Task: estimate the TPSS result for Ag$_{4}$SO (P$\bar{4}$3m, #215) (remark: doubtful: it includes the strain energy of another functional's geometry).
Answer: enthalpy of mixing ΔH$_{mix}$ from the Pn$\bar{3}$m end members Ag$_{2}$O and Ag$_{2}$S -7.863 meV per atom